formula  theory  static dielectric constant  experiment
rock-salt nickelous oxide  PBE+U  14  static permittivity = 11.9 (cubic)